DFT results

1. gas-phase dissociation Hf(SiMe3)(OMe)3 → Hf(OMe)3 + SiMe3: PBE0-D3(BJ)//ωB97X-D3(BJ) (remark: not checked against measurements) bond dissociation energy D_0 2.72 eV
2. gas-phase dissociation Ru(EtCp)(dmpd) → Ru(dmpd) + EtCp, dmpd: 2,4-dimethylpentadienyl: ωB97M-V//ωB97X-D3(BJ) (remark: not checked against measurements) bond dissociation energy D_0 5.39 eV
3. Al(SiH<sub>3</sub>) + H channel of gas-phase AlH(SiH<sub>3</sub>) dissociation: r²SCAN-D4//ωB97X-D3(BJ) (remark: not checked against measurements) bond dissociation energy D_0 2.42 eV
4. gas-phase dissociation BH2Ph → BHPh + H: CCSD(T)//ωB97X-D3(BJ) (remark: not checked against measurements) bond dissociation energy D_0 4.50 eV